| Crystal | Space group | Case | Theory | Net spin on all the Al atoms [electrons] | Net spin on all the O atoms [electrons] | Net spin on all the Pd atoms [electrons] |
|---|---|---|---|---|---|---|
| α-Al2O3 | R-3c | Pd on Al's site, charge 0, spin 1/2, about C1 symmetry | DD-PBE0 on HSE06 geometries | 0.00 | 0.36 | 0.64 |